DFT results

Si substituting for Al at the Σ5 (310)[001] symmetric tilt grain boundary in θ-CuAl2 (substituting on the most open Al site, one solute atom per 0.91 nm²) was studied in r²SCAN (remark: not checked against measurements), where its segregation energy from a substitutional site in bulk CuAl2 (negative if bound) equals 0.09 eV.
wurtzite Zn0.67Mg0.33O with uncompensated vacancies on 6.25% of the O sites (stress-free, one quasi-random Zn32Mg16O45 cell, single domain) was studied in LDA (remark: not checked against measurements), where its piezoelectric constant e33 equals 1.40 C/m², its piezoelectric constant e31 equals -0.57 C/m², its piezoelectric constant e15 equals -0.40 C/m² and its piezoelectric constant e31,f of a clamped film equals -1.33 C/m².
The band of the C-H stretch of CH2 bonded to C and N (mixed with the symmetric C-H stretch of CH3 bonded to N; antisymmetric C-H stretch of CH2 bonded to C and N; the lower in wavenumber of 2 such; one mode per cell) at the reacting site after the step Ge-H* + Hf(NEtMe)4 → Ge-Hf(NEtMe)3* + HNEtMe on hydrogen-terminated germanium (100)-(2×1) with one hydrogen atom at each end of every dimer (1.3 nm² cell) was studied in PBEsol (remark: not checked against measurements; the product may have lower forms), where its infrared intensity (per cell, field normal to the surface) equals 0.0 km/mol.
O2 dissociation (O2* → 2 O*) on Ir(111) with 2.9 preadsorbed PF3 per nm² (1.03 nm² cell) was studied in rev-vdW-DF2, where its O-O distance in the transition state (breaking bond) equals 1.70 Å, its magnitude of the transition state's imaginary frequency (rigid slab) equals 383 cm-1, its net Bader charge on the adsorbate in the transition state equals -0.88 e and its zero-point correction to the forward barrier equals -0.03 eV.
Within binary-encounter-Bethe (BEB) theory on Hartree-Fock orbitals with an ωB97M-V threshold, gaseous In(O)H (name: hydridooxoindium) (remark: not checked against measurements) is found to have a total electron-impact ionization cross section at 70 eV of 6.73 Å², a total electron-impact ionization cross section at 100 eV of 6.68 Å², a total electron-impact ionization cross section at 200 eV of 5.60 Å², a total electron-impact ionization cross section at 500 eV of 3.50 Å² and a total electron-impact ionization cross section at 1000 eV of 2.19 Å².
An O atom (bonded to 2 In and 1 Zn; 2.00 Å from the defect) at interstitial H (charge -1; as a hydroxyl; nearest metals Ga at 2.4 Å, In at 2.4 Å, Zn at 2.4 Å, In at 2.7 Å and Ga at 3.4 Å) in a-InGaZnO4 (cooling rate 3 K/ps) was studied in HSE06 on r2SCAN geometries (remark: such values missed their lab check; a learned potential made the glass; metals trap two of the electrons, and in HSE06 such forms are almost never as stable as charge +1; includes a lasting rearrangement of the glass), where its quadrupole coupling C_Q of ¹⁷O equals 5.70 MHz.
HfO2 with the monoclinic P21/c structure, Mn acceptors on 9.38% of the cation sublattice, O-site vacancies (4.69%) providing charge compensation (stress-free, one quasi-random Hf29Mn3O61 cell) was studied in LDA, where its mean static permittivity (at fixed strain) equals 17.0, its lowest principal static permittivity (at fixed strain) equals 15.0, its middle principal static permittivity (at fixed strain) equals 17.7 and its highest principal static permittivity (at fixed strain) equals 18.3.
a single gas-phase pair of neutral Pt and Hg atoms (lowest electronic state found, spin-unrestricted) was studied in scalar-relativistic PBE0 (remark: unlike r2SCAN's), where its net number of unpaired spins (0.45 Å apart) equals 2.
A Cl atom (bonded to Al) of intact adsorbed AlCl3 on pristine ruthenium (0001) substrate (coverage 0.99 per nm²) was studied in RPBE ΔSCF on r2SCAN+rVV10 geometries (remark: its lab check passed, but had no case like this; at best metastable, as a reacted form is lower), where its core-level Cl 2p3/2 binding energy (from the Fermi level, calibrated to one measured line) equals 198.27 eV.
Within one-shot HSE06 on r2SCAN+rVV10 orbitals and geometries, a freestanding (011)-oriented Hf0.5Zr0.5O2 thin film 8 cation layers thick, cut from the ferroelectric orthorhombic Pca2_1 phase (polar axis c, Hf and Zr in alternate planes, with 1 HCl taken up on each face per 37 Å² cell) (remark: not checked against measurements; it may have no barrier to the lower form; sensitive to the arrangement of H; only metastable; the k-mesh can miss a band edge) is found to have an electron affinity (from the bulk band edge, polarization's positive face) of 1.62 eV and an electron affinity (from the bulk band edge, polarization's negative face) of 4.23 eV.
the protolytic cleavage of a ligand from TiCl4 by (CH3)3CNH2 yielding Ti((CH3)3CNH)Cl3 and HCl in the gas phase was studied in PW6B95-D3(BJ)//ωB97X-D3(BJ) (remark: the same calculation in ωB97M-V missed its lab check on transition metals' reaction enthalpies), where its reaction enthalpy at 298 K equals 35.9 kJ/mol.
the bond-breaking step that turns adsorbed SiHI into adsorbed SiH plus iodine adatom on Ni/Si-terminated NiSi(111) was studied in RPBE//rev-vdW-DF2 (remark: not checked against measurements), where its reaction energy (each species adsorbed separately) equals -0.89 eV.
Within rev-vdW-DF2//r2SCAN+rVV10, HfCl4 adsorbed on a full inhibitor layer of (dimethylamino)trimethylsilane (bound by SiMe3(NMe2) → SiC5H14N* + ½ H2; 2.0 per nm²), less one molecule per cell, on bare Cu(100) (1.01 nm² cell) (remark: not checked against measurements) is found to have a molecular adsorption energy (negative if bound) of -1.32 eV.
Within r2SCAN+rVV10, 3.12 cat.% Ca-doped tetragonal Hf0.5Zr0.5O2 (P42/nmc) with 1.56% compensating plus 1.56% uncompensated vacancies on the O sites (stress-free, one quasi-random Zr16Hf15CaO62 cell) is found to have a mean Bader charge of Ca of 1.58 e, a mean Bader charge of Hf of 2.73 e, a mean Bader charge of Zr of 2.62 e and a mean Bader charge of O of -1.36 e.
The band of the twist of CH2 bonded to C and Si (mixed with the rock of CH3 bonded to C; the higher in wavenumber of 2 such; one mode per cell) at the reacting site after the step O-H* + Si(nPr)(OMe)3 → O-Si(nPr)(OMe)2* + MeOH on SiO2(101) (α-cristobalite, 4.9 single silanols/nm²) (1.6 nm² cell) was studied in r2SCAN+rVV10 (remark: such values missed their lab check in r2SCAN+rVV10; the product may have lower forms), where its harmonic wavenumber equals 1212 cm-1.
The etch step (*Si)SiCl3 → *SiCl + SiCl2(g) (SiCl2 leaving; once the site has reacted with 2 HCl) on Si(111), with one H on each top Si atom (1.15 nm² cell) was studied in RPBE//r2SCAN+rVV10 (remark: not checked against measurements), where its reaction energy (to the adsorbed products, before desorption) equals 0.94 eV.
an isolated pair of neutral Li and Pd atoms (lowest electronic state found, head-on collision, by centre-of-mass energy) was studied in scalar-relativistic Hartree-Fock (remark: not checked against measurements), where its distance of closest approach (at 1 eV) equals 1.666 Å, its distance of closest approach (at 3 eV) equals 1.465 Å, its distance of closest approach (at 10 eV) equals 1.197 Å, its distance of closest approach (at 30 eV) equals 0.958 Å, its distance of closest approach (at 100 eV) equals 0.707 Å and its distance of closest approach (at 300 eV) equals 0.501 Å.
Y/Nb co-doped orthorhombic Pbcn HfO2 with 12.5% Y and 12.5% Nb on the cation sites (stress-free, one quasi-random Hf24Y4Nb4O64 cell) was studied in HSE06 on r2SCAN+rVV10 geometries (remark: not checked against measurements), where its energy relative to the polar Pca21 phase equals -17.2 meV per formula unit.
The reaction O-H* + MoO2Cl2 → O-MoO2Cl* + HCl on amorphous TiO2 with 4.1 OH/nm² (1.46 nm² cell) was studied in ωB97M-V//r2SCAN+rVV10 (remark: r2SCAN+rVV10 missed its lab check on barriers; a higher saddle may lie on the way; one patch of a glass that a learned potential made), where its activation barrier (from the adsorbed state) equals 0.54 eV and its transition-state energy (relative to the separated reactants) equals -0.78 eV.
gaseous SiH3(SH) (name: (sulfanyl)silane) was studied in CCSD(T)//ωB97X-D3(BJ) (remark: not checked against measurements; the ion is at best metastable), where its adiabatic electron affinity equals -0.56 eV and its anion vertical detachment energy equals 1.08 eV.
wurtzite ZnO with Li on 16.7% of the cation sites and In on 16.7% of the cation sites (stress-free, one quasi-random Zn32Li8In8O48 cell, single domain) was studied in PBEsol (remark: not checked against measurements; the gap is narrow, which makes responses unsure), where its piezoelectric constant e33 equals 1.95 C/m², its piezoelectric constant e31 equals -0.77 C/m², its piezoelectric constant e15 equals -0.52 C/m² and its piezoelectric constant e31,f of a clamped film equals -2.07 C/m².
Within LAK on r2SCAN geometries, an O atom (bonded to 2 In and 2 Zn; 3.93 Å from the defect) at an O vacancy holding one H (charge -1; as H on metal; the missing O was bonded to 2 In and 1 Ga; nearest metals In at 1.9 Å, Ga at 2.1 Å, In at 2.3 Å, Zn at 2.7 Å and Zn at 3.2 Å) in In-Ga-Zn oxide (amorphous, 2:1:1 metal atomic ratio) (remark: such values missed their lab check; a learned potential made the glass; it may ionize in a larger cell; metals trap two of the electrons, and in HSE06 such forms are almost never as stable as charge +1) is found to have a quadrupole coupling C_Q of ¹⁷O of -3.64 MHz.
the gas-phase reaction SiH3Br → SiH2Br + H was studied in RPBE//PBE0-D3(BJ) (remark: not checked against measurements), where its reaction enthalpy at 298 K equals 347.0 kJ/mol.
Within r2SCAN+rVV10, the ligand transfer F* + BCl3 → Cl* + BFCl2, which hands Cl to a top Ga atom (originally bonded to 5 F) on fivefold site of GaF3(01-12) (2.01 nm² cell) (remark: not checked against measurements; the ligand ends on another atom) is found to have a reaction energy (from the separated reactants to the separated products) of -0.82 eV and a desorption energy of the gaseous product of 0.26 eV.